First-principles data

Crystal; Space group; Case; Method; Calculated energy band gap [eV]; observed
triclinic SrAg2SnS3Se; P1, no. 1; +1.5% axial strain in the [010] direction; revM06; 2.6; -
monoclinic Ca3La6BC2Pb3; C2/m, no. 12; -; PBEsol; 0.0; -
orthorhombic Rb2TlAs; Amm2, no. 38; -; CAM-B3LYP; 2.8; -
rhombohedral TaTiCo3Cu; R3m, no. 160; +0.8% axial strain in the [0001] direction; optB88-vdW; 0.0; -
Ta2MoO8; Cmm2; -; optB88-vdW; 1.0; -
orthorhombic chrome carbide; -; at 1.5 GPa; HSE06; 0.0; Cr3C2 (Pnma) at ambient pressure: band gap = 0 eV (metallic, no gap)
C22H18B2; P21/c; at 8 GPa; r2SCAN+D4; 1.7; -
monoclinic TaF3Br; C2/m, no. 12; -; HSE06+D3(BJ); 2.9; -
trigonal TiZrTaSe6; P3m1, no. 156; +3% equibiaxial strain in (0001); rev-vdW-DF2; 0.0; -
triclinic InAsS3Se; P1, no. 1; -; r²SCAN; 1.9; -
monoclinic Pd2TeSe3; Pc, no. 7; +1.5% equibiaxial strain in (010); HSE06; 0.0; -
orthorhombic ZrAu3; Pmmn, no. 59; +1.5% equibiaxial strain in (010); HSE06; 0.0; -
triclinic C5H6N2S5; P-1, no. 2; -; HSE12s; 1.9; -
Ba3GeAlSn2; Imm2; -; HISS+SOC; 0.0; -
MgIr2Al2; Pmmn; -; HSE06; 0.0; -
rhombohedral Fe2CoMn3Ni2; R3m, no. 160; -; PBEsol+DMFT; 0.0; -